Calculated properties

1. amorphous InGaZnO4 (a-InGaZnO4), O atom (bonded to 2 In and 1 Ga; to 2 In, 1 Ga and 1 Zn without the defect; 2.83 Å from the defect) at an O vacancy (charge 0; the missing O was bonded to 1 In, 1 Ga and 2 Zn; nearest metals In at 1.7 Å, Ga at 1.7 Å, Zn at 2.4 Å, Zn at 2.8 Å and In at 3.6 Å): LAK on r2SCAN geometries (remark: such values missed their lab check; a learned potential made the glass; the sign means little, as η is near 1) quadrupole coupling C_Q of ¹⁷O 3.43 MHz